Computed values

Formula & Case & Method & Remark & Energy of the parent bulk crystal relative to the bulk monoclinic (P21/c) phase [meV per cation] \\
\hline
free-standing HfO$_{2}$ slab (parent phase: polar orthorhombic Pca21, orientation: (101), cation layers: 8) & polar axis c, with 3 HF taken up on each face per 36 Å² cell & one-shot HSE06 on r²SCAN+rVV10 orbitals and geometries & not checked against measurements & 71.9 \\
free-standing Hf$_{0.5}$Zr$_{0.5}$O$_{2}$ slab (parent phase: polar orthorhombic Pca21, orientation: (001), cation layers: 8) & polar axis c, Hf and Zr in alternate planes, with 2 H2O taken up on each face per 26 Å² cell, faces named by its polarization as cut & HSE06 on r²SCAN+rVV10 geometries & not checked against measurements & 67.1 \\
free-standing ZrO$_{2}$ slab (parent phase: polar orthorhombic Pca21, orientation: (100), cation layers: 3) & polar axis c, bare & PBEsol on r²SCAN+rVV10 geometries & not checked against measurements & 52.3 \\